{"formula": "bare Co(0001)", "case": "reaction MoCl3* → MoCl2* + Cl* (further dissociation; following MoCl5 → MoCl4* + Cl* and then MoCl4* → MoCl3* + Cl*; the grafted Mo is bonded to five Co of the surface), 0.84 nm² cell", "xc": "r²SCAN+rVV10", "remark": "not checked against measurements; the initial surface has a lower form; the reference surface isn't in its lowest form", "reaction energy [eV]": -0.03, "reaction energy (to the product, at the best site found) [eV]": -0.55}
{"formula": "parallel bilayer of MoSe2 with its upper layer shifted 5/12 of the cell's long diagonal from AbA AbA stacking", "case": "sites lettered from the bottom, anions in capitals, AbA BcB is at 1/3", "xc": "r²SCAN+rVV10", "remark": "not checked against measurements", "energy relative to AbA BcB stacking [meV per unit cell]": 8.67, "interlayer spacing between the facing atomic planes [Å]": 3.317, "electrostatic potential step (vacuum above minus below) [mV]": -31.2}
{"formula": "amorphous InGaZnO4 with 6.9×10¹⁴ OH/cm²", "case": "reaction O-GaEt2* + H2O → O-GaEt(OH)* + C2H6 (co-reactant's ligand exchange; following O-H* + GaEt3 → O-GaEt2* + C2H6; the grafted Ga is bonded to two O of the surface), 1.16 nm² cell", "xc": "ωB97M-V//r²SCAN+rVV10", "remark": "not checked against measurements; one patch of a glass that a learned potential made", "reaction energy (from the separated reactants to the separated products) [eV]": -0.84, "reaction energy (from the separated reactants to the separated products, at the best site found) [eV]": -1.12, "reaction energy (from the separated reactants to the adsorbed products, before desorption) [eV]": -1.12, "desorption energy of the gaseous product [eV]": 0.29}
{"formula": "a rearranged form of amorphous HfO2 with F, after adsorbing 0.8 HF per nm²", "case": "1.20 nm² cell", "xc": "r²SCAN+rVV10", "remark": "one patch of a glass that a learned potential made", "shift of the vacuum level from the unmodified surface (against the potential deep in the slab) [eV]": -0.24}
{"formula": "Cu", "sg": "Fm-3m", "case": "Mo solute atom at the (100) surface, unreconstructed, with the step along [011], on the vicinal (9 -1 1) surface with terraces 11.4 Å wide, one Mo per 7.6 Å of step, with Mo in place of a top-layer Cu atom at the step's foot", "xc": "r²SCAN+rVV10 on rescaled PBEsol geometries", "remark": "relaxed with another moment than this method's", "magnetic moment of Mo [μB]": 1.7}
{"formula": "β-Ga2O3", "sg": "C2/m", "case": "vacancy of Ga next to a vacancy of O, charge 0, spin 1/2, on the Ga site with 4 O at a mean 1.84 Å and the O site with 3 Ga at a mean 1.91 Å, about Cs symmetry, nucleus: Ga with 6 O at 1.96 to 2.03 Å, part of the defect, 3.67 Å from the atom with the most spin", "xc": "PBEsol on HSE06 geometries", "remark": "the isotropic part lacks core polarization", "isotropic ⁶⁹Ga hyperfine coupling a [MHz]": -14.1, "axial ⁶⁹Ga hyperfine coupling b (A∥ = a + 2b) [MHz]": 0.35}
{"formula": "CH3CH2O(a) → CH3CHO(a) + H(a) on the Ir(111) facet", "xc": "r²SCAN+rVV10//rev-vdW-DF2", "remark": "not checked against measurements", "reaction energy (each species adsorbed separately) [eV]": -0.42}
{"formula": "PtAl", "sg": "P213", "case": "freestanding 1.5-nm-diameter nanowire oriented along the [110] direction, 84 atoms per repeat, as Al42Pt42", "xc": "PBEsol on rescaled r²SCAN geometries", "remark": "not checked against measurements", "excess energy over the bulk crystal (0 K) [eV/atom]": 0.511, "excess energy per nominal surface area (0 K) [J/m²]": 2.12}
{"formula": "amorphous In-Ga-Zn oxide (In:Ga:Zn = 2:1:1)", "case": "In atom (bonded to 5 O at 2.02 to 2.23 Å), defect-free, quenched sample 6", "xc": "r²SCAN with semicore states", "remark": "such values missed their lab check, which had only other elements; a learned potential made the glass", "quadrupole coupling C_Q of ¹¹⁵In [MHz]": 302}
{"formula": "AlH2(EtCp) adsorbed on Al/Ni-terminated NiAl(110)", "xc": "optB88-vdW//rev-vdW-DF2", "remark": "the same calculation in rev-vdW-DF2 missed its lab check on binding energies; some starts fell apart, so it may be short-lived", "harmonic free energy of adsorption at 10 Pa (200 °C) [eV]": -0.83, "harmonic free energy of adsorption at 10 Pa (300 °C) [eV]": -0.56, "harmonic free energy of adsorption at 10 Pa (400 °C) [eV]": -0.29}
{"formula": "(11-27)[1-100] STGB in hcp Re", "xc": "r²SCAN", "remark": "may depend on the cell's size", "radius of the largest interstitial hole, to the nearest nucleus [Å]": 2.25}
{"formula": "gas-phase reaction Al(EtCp)(CH3)2 → Al(CH3)2 + EtCp", "xc": "r²SCAN-D4//PBE0-D3(BJ)", "remark": "not checked against measurements", "reaction enthalpy at 298 K [kJ/mol]": 308.3}